Computed values

PBEsol against the same mixture predicts that PaB12 (Fm-3m) (compare: mixture) has a PBEsol decomposition energy ΔE_decomp (compound minus competing-phase mixture) of -62 meV per atom.

PBEsol against the same mixture gives RbMnFeS3 (C2221) (compare: mixture) a PBEsol decomposition energy ΔE_decomp (compound minus competing-phase mixture) of -69 meV per atom.

PBEsol against the same mixture predicts that U2Co5B4 (Fmmm) (compare: mixture) has a PBEsol decomposition energy ΔE_decomp (compound minus competing-phase mixture) of 66 meV per atom.

PBEsol against the same mixture predicts that Hf3Os3BeSi2 (P-62m) (compare: mixture) has a PBEsol decomposition energy ΔE_decomp (compound minus competing-phase mixture) of -46 meV per atom.

PBEsol against the same mixture predicts that BeAl2C2 (Pnma) (compare: mixture) has a PBEsol decomposition energy ΔE_decomp (compound minus competing-phase mixture) of 32 meV per atom.

PBEsol against the same mixture gives Na2In2GeS6 (I-42d) (compare: mixture) a PBEsol decomposition energy ΔE_decomp (compound minus competing-phase mixture) of 31 meV per atom.

PBEsol against the same mixture gives ordered Sn1.8Si3.2O6S4 (C2) (compare: mixture) a PBEsol decomposition energy ΔE_decomp (compound minus competing-phase mixture) of 27 meV per atom.

PBEsol against the same mixture gives CsLa2I5 (I4/mcm) (compare: mixture) a PBEsol decomposition energy ΔE_decomp (compound minus competing-phase mixture) of 48 meV per atom.

PBEsol against the same mixture predicts that BaBeSi (P63/mmc) (compare: mixture) has a PBEsol decomposition energy ΔE_decomp (compound minus competing-phase mixture) of 143 meV per atom.

PBEsol against the same mixture predicts that Ra(N3)2 (radium azide) (C2/c) (compare: mixture) has a PBEsol decomposition energy ΔE_decomp (compound minus competing-phase mixture) of 23 meV per atom.

PBEsol against the same mixture predicts that LiSr2FeN2 (P42/mnm) (compare: mixture) has a PBEsol decomposition energy ΔE_decomp (compound minus competing-phase mixture) of 60 meV per atom.

PBEsol against the same mixture gives K4TeI2 (P4122) (compare: mixture) a PBEsol decomposition energy ΔE_decomp (compound minus competing-phase mixture) of 80 meV per atom.